formula, system, method, remark, result
amorphous Al2O3 with 7.2 OH per nm², "reaction MoCl5 → MoCl4* + Cl* at a full inhibitor layer of FC6H4NH2 (bound by FC6H4NH2 + OH* → C6H5NF* + H2O; 3.6 per nm²), 1.11 nm² cell", r2SCAN+rVV10, "not checked against measurements; an unconfirmed saddle; one patch of a glass that a learned potential made; the adsorbed precursor is ionized, so this holds only at about one per cell; the slab has a lower form", barrier height measured from the adsorbed state 1.28 eV
clean Cu(111), "reaction Mo(PhEt)2 → MoC8H10* + C8H10* (Mo(PhEt)2 = bis(ethylbenzene)molybdenum), slab cell with a surface area of 1.48 nm²", r2SCAN+rVV10, this method missed its lab check on barriers; crowded by its periodic images; the adsorbed molecule is an ion; the path was followed in a higher electronic state; the saddle may be that of another motion, barrier height measured from the adsorbed state 1.45 eV
clean TiN(100), "reaction [C6H6N]* + InCp → C5H5* + [C6H6N]In (InCp = (cyclopentadienyl)indium) at a full inhibitor layer of aniline (bound by aniline → C6H6N* + ½ H2; 4.5 per nm²), slab cell with a surface area of 1.78 nm²", rev-vdW-DF2//r2SCAN+rVV10, "not checked against measurements; from a constrained structure, not a true saddle; its electronic state is in doubt", barrier height measured from the adsorbed state 4.22 eV
clean Pt(111), "reaction HfCp(NMe2)3 → Hf(NMe2)3* + C5H5* (HfCp(NMe2)3 = (cyclopentadienyl)tris(dimethylamido)hafnium), slab cell with a surface area of 1.07 nm²", optB88-vdW//r2SCAN+rVV10, r2SCAN+rVV10 missed its lab check on barriers; a lower path may exist; crowded by its periodic images; its electronic state is in doubt, barrier height measured from the adsorbed state 1.12 eV; ΔETS (vs. separated reactants) -1.58 eV
"bare cubic TaN(100), distorted", "reaction HfCp(NMe2)3 → C11H22HfN3* + H* (by C-H scission, on the surface's metal atoms; HfCp(NMe2)3 = (cyclopentadienyl)tris(dimethylamido)hafnium), slab cell with a surface area of 1.54 nm²", optB88-vdW//r2SCAN+rVV10, r2SCAN+rVV10 missed its lab check on barriers; a structure isn't fully relaxed; includes a rearrangement of the surface; its electronic state is in doubt; the ideal slab's distortion is peculiar to this cell, barrier height measured from the adsorbed state 1.10 eV
bare W(110), "reaction C6H6N* + H2O → aniline + OH* at a full inhibitor layer of aniline (bound by aniline → C6H6N* + ½ H2; 2.7 per nm²), 1.48 nm² cell", optB88-vdW//r2SCAN+rVV10, r2SCAN+rVV10 missed its lab check on layers' densities and losses, "barrier height measured from the adsorbed state 0.47 eV; ΔETS (vs. separated reactants) 0.11 eV; reaction energy with the products still adsorbed, referenced to the separated reactants -0.81 eV; reaction energy between isolated reactants and isolated products 1.27 eV; product desorption energy 2.08 eV"
"silicon (100) surface, 2×1 dimer reconstruction, with one hydrogen atom on each dimer atom", "reaction NiCp2 → NiC10H10* (in which the surface's Si-Si bond parts; NiCp2 = bis(cyclopentadienyl)nickel), slab cell with a surface area of 1.18 nm²", rev-vdW-DF2//r2SCAN+rVV10, r2SCAN+rVV10 missed its lab check on barriers; a spin crossing wasn't calculated; its electronic state is in doubt, barrier height measured from the adsorbed state 1.43 eV; ΔETS (vs. separated reactants) 0.95 eV
amorphous SiO2 with 4.1 OH/nm², "reaction O-[C3H9Si]* + Mn(iPr-amd)2 → O-Mn(iPr-amd)* + [C3H9Si]iPr-amd (Mn(iPr-amd)2 = bis(N,N'-diisopropylacetamidinato)manganese) at a full inhibitor layer of (dimethylamino)trimethylsilane (bound by SiMe3(NMe2) + H* → SiC3H9* + C2H7N; 2.8 per nm²), less one molecule per cell,, slab cell with a surface area of 1.45 nm²", rev-vdW-DF2//r2SCAN+rVV10, not checked against measurements; a higher saddle may lie on the way; an unconfirmed saddle; crowded by its periodic images; one patch of a glass that a learned potential made; the slab has a lower form, barrier height measured from the adsorbed state 3.06 eV
"β-Si3N4(0001) with 6.0 OH and 6.0 NH per nm², carrying the product of O-H* + RuCpEt(CO)2 → O-Ru(C5H5)(CO)2* + C2H6", "reaction Ru(C5H5)(CO)2* + H2 → RuH(C5H5)(CO)2* + H* (with that H on an atom that held the fragment), slab cell with a surface area of 1.50 nm²", rev-vdW-DF2//r2SCAN+rVV10, not checked against measurements; the slab has a lower form, barrier height measured from the adsorbed state 1.42 eV; ΔETS (vs. separated reactants) 1.34 eV
"amorphous HfO2 with 6.7 OH per nm², carrying the product of O-H* + MoOF4 → O-MoOF3* + HF", "reaction MoOF3* + H2 → MoHOF2* + HF, 1.19 nm² cell", ωB97M-V//r2SCAN+rVV10, not checked against measurements; an unconfirmed saddle; one patch of a glass that a learned potential made; the precursor's own reaction is doubtful, barrier height measured from the adsorbed state 1.16 eV; ΔETS (vs. separated reactants) 1.06 eV
bare TiC(100), "reaction HfCp(NMe2)3 → Hf(NMe2)3* + C5H5* (HfCp(NMe2)3 = (cyclopentadienyl)tris(dimethylamido)hafnium), 1.21 nm² cell", optB88-vdW//r2SCAN+rVV10, r2SCAN+rVV10 missed its lab check on barriers; a higher saddle may lie on the way; a structure isn't fully relaxed; the saddle covers only part of the step, barrier height measured from the adsorbed state 1.04 eV; ΔETS (vs. separated reactants) -0.57 eV
"native W oxide modelled as amorphous WO3 at an OH density of 4.1 nm⁻², after the reaction O-H* + MoOF4 → O-MoOF3* + HF", "reaction MoOF3* + H2 → MoHF3(OH)*, slab cell with a surface area of 1.46 nm²", optB88-vdW//r2SCAN+rVV10, "not checked against measurements; from a constrained structure, not a true saddle; one patch of a glass that a learned potential made; the precursor's own reaction is doubtful", barrier height measured from the adsorbed state 2.14 eV; ΔETS (vs. separated reactants) 1.96 eV